Calculated properties

Compound & System & Method & Remark & Binding energy E$_{b}$ of the nitrogen 1s level with respect to the vacuum level of the surface without adsorbates (calibrated to one measured line) [eV] & N 1s relative binding energy (substrate line set to zero) [eV] \\
\hline
β-Si$_{3}$N$_{4}$(0001) (6.0 NH$_{2}$/nm², 6.0 NH/nm²) & N atom (in C2H7AlN; bonded to 2 H and Al; accepting 3 H bonds from N) of the adsorbed product of the step N-AlEt2* + NH3 → N-AlEt(NH2)* + C2H6 (earlier: AlEt3 monomer binds at N-H and loses Et as C2H6), adsorption density 0.67 nm⁻² & HSE06 ΔSCF on r²SCAN+rVV10 geometries & its lab check passed, but had no case like this; the product may have lower forms & 401.70 & 1.27 \\